{"formula": "Ca5Cu2Cd", "sg": "Fmmm, no. 69", "case": "lithium substituting for cadmium (Li_Cd), substitution level 1/4", "xc": "PBEsol", "substitution energy [eV]": 0.9}